DFT results

formula & system & theory & remark & result \\
\hline
NiSi(010) surface step CH$_2$CHCH$_2$(ad) → CH$_2$CHCH(ad) + H(ad) (Ni/Si-terminated, cell edges b < a < c) & - & rev-vdW-DF2 & this method missed its lab check & activation energy from the adsorbed reactant 0.71 eV \\
elementary step O$_2$_ads → 2 O_ads at the Al-terminated NiAl(100) surface & - & RPBE//rev-vdW-DF2 & the path may rise further; it probably has a faster way to split; only an estimate, as no saddle converged & activation energy from the adsorbed reactant 0.03 eV; transition-state energy referenced to the vapour-phase reactant -3.25 eV \\
SiH$_3$CH$_3$* → SiH$_2$CH$_3$* + H* on Cl-precovered, Si-terminated CoSi$_2$(111) (9.9 Cl/nm²) & surface cell area 1.12 nm² & rev-vdW-DF2 & this method missed its lab check on clean surfaces' barriers; the surface itself rearranges; the layer has a lower arrangement that the search missed; the layer rearranges into a higher form than its reference, and a lower one may exist; may include a further rebuilding of the surface & activation energy from the adsorbed reactant 2.30 eV \\
reaction C$_2$H$_2$* → 2 CH* on Si-terminated Mo$_3$Si(110) precovered with 11.8 N per nm² & surface cell area 1.35 nm² & rev-vdW-DF2 & this method missed its lab check on clean surfaces' barriers; the surface itself rearranges; the layer rearranges into a higher form than its reference, and a lower one may exist; the layer has a lower arrangement that the search missed; the layer rearranges into a lower form than its reference; may include a further rebuilding of the surface & activation energy from the adsorbed reactant 1.31 eV; activation barrier for the back reaction starting from separately adsorbed products 1.96 eV \\
the reaction MoCl4* → MoCl3* + Cl* on Si-terminated tetragonal MoSi2(112) precovered with 5.6 I per nm² & 1.24 nm² cell & optB88-vdW//rev-vdW-DF2 & the same calculation in rev-vdW-DF2 missed its lab check on clean surfaces' barriers; the surface itself rearranges; the layer rearranges into a higher form than its reference, and a lower one may exist; the barrier may be too high, as the path starts above the reactants' lowest state; the saddle has no imaginary mode on a rigid slab; the search may have missed a lower arrangement of the layer & activation energy from the adsorbed reactant 0.80 eV \\
the reaction SiI2CH3* → SiICH3* + I* on Si-terminated Mo5Si3(110) & - & r2SCAN+rVV10//rev-vdW-DF2 & the same calculation in rev-vdW-DF2 missed its lab check & activation energy from the adsorbed reactant 0.18 eV \\
the reaction Hf(NH2)CpCl* → Hf(NH2)(Cp)* + Cl* on Hf/N-terminated HfN(100) & - & optB88-vdW//rev-vdW-DF2 & the same calculation in rev-vdW-DF2 missed its lab check & activation energy from the adsorbed reactant 0.43 eV \\
reaction Ru(EtCp)(dmpd)* → Ru(cyclo[C(CHCH3)CHCHCHCH])(dmpd)* + H* on Ru(0001) precovered with 7.5 CO per nm² & 1.59 nm² cell, dmpd: 2,4-dimethylpentadienyl & rev-vdW-DF2 & this method missed its lab check on clean surfaces' barriers & activation energy from the adsorbed reactant 0.31 eV; transition-state destabilisation relative to the clean surface, both energies referenced to the gas (positive = less stable) -0.38 eV \\